sodium ruthenium fluoride NaRuF6 in R-3 / r²SCAN / mass density: 3.39 g/cm^3 / energy above the convex hull of competing phases: -145 meV per atom / cohesion energy: 3.91 eV atom⁻¹
lithium vanadium oxide LiV4O5 in Immm / r²SCAN / mass density: 5.16 g/cm^3 / cohesion energy: 5.82 eV atom⁻¹ / N(EF): 0.213 per eV per atom
OsOF3 in Cc / r²SCAN+rVV10 / mass density: 7.19 g/cm^3 / energy above the convex hull of competing phases: 21 meV per atom / cohesion energy: 4.57 eV atom⁻¹
Cs-Zn-Bi compound CsZnBi in P6_3/mmc / r²SCAN+rVV10 / mass density: 5.90 g/cm^3 / energy above the convex hull of competing phases: -20 meV per atom / cohesion energy: 2.05 eV atom⁻¹ / N(EF): 0.02 per eV per atom
scandium platinum germanide Sc2Pt3Ge in P6_3/mmc / r²SCAN / mass density: 12.23 g/cm^3 / energy above the convex hull of competing phases: 102 meV per atom / cohesion energy: 5.91 eV atom⁻¹ / N(EF): 0.37 per eV per atom
CaTh2I6 in P-3m1 / r²SCAN+rVV10 / mass density: 6.19 g/cm^3 / energy above the convex hull of competing phases: 30 meV per atom / cohesion energy: 4.00 eV atom⁻¹
CrCs2Br2Cl2 in Cmce / GGA-PBE / mass density: 3.62 g/cm^3 / energy above the convex hull of competing phases: 28 meV per atom / cohesion energy: 3.09 eV atom⁻¹
Ca-Ni-Cu compound Ca3Ni7Cu2 in R-3m / GGA-PBE / mass density: 6.12 g/cm^3 / energy above the convex hull of competing phases: -10 meV per atom / cohesion energy: 4.01 eV atom⁻¹ / N(EF): 0.88 per eV per atom
yttrium zirconium fluoride YZrF7 in Cmcm / r²SCAN / mass density: 3.30 g/cm^3 / energy above the convex hull of competing phases: 59 meV per atom / cohesion energy: 5.95 eV atom⁻¹
PICl6 in P-421m / r²SCAN+D4 / mass density: 2.49 g/cm^3 / energy above the convex hull of competing phases: -23 meV per atom; vs observed: density = 2.53 g/cm³ (tetragonal, single crystal, X-ray density from lattice constants, X-ray diffraction)
lead cadmium fluoride PbCdF6 in R-3 / r²SCAN / mass density: 5.76 g/cm^3 / energy above the convex hull of competing phases: -21 meV per atom / cohesion energy: 3.39 eV atom⁻¹
B2O3 in P1 / r²SCAN / mass density: 3.13 g/cm^3 / energy above the convex hull of competing phases: 21 meV per atom / cohesion energy: 6.70 eV atom⁻¹; vs observed: B2O3 (amorphous): density = 1.8 g/cm³ (ambient conditions); B2O3 (phase not stated): cohesive energy = 6.467 eV per atom (heats of formation)
AuPS4 in C2/m / r²SCAN / mass density: 3.15 g/cm^3 / energy above the convex hull of competing phases: 13 meV per atom / cohesion energy: 3.31 eV atom⁻¹
AgCs2SbI6 double perovskite / r²SCAN / mass density: 4.79 g/cm^3 / energy above the convex hull of competing phases: 19 meV per atom / cohesion energy: 2.39 eV atom⁻¹
FeNa2Po2 in Ibam / r²SCAN+rVV10 / mass density: 5.85 g/cm^3 / energy above the convex hull of competing phases: 85 meV per atom / cohesion energy: 2.91 eV atom⁻¹
Li2TiF6 in P-31m / r²SCAN / mass density: 3.23 g/cm^3 / cohesion energy: 4.96 eV atom⁻¹